DFT results

Y3C4I2 [P2/c, no. 13]
functional: rev-vdW-DF2
ρ_calc: 4.98 g cm⁻³
decomposition energy (negative if stable): 34 meV per atom
DOS at EF: 0.16 per eV per atom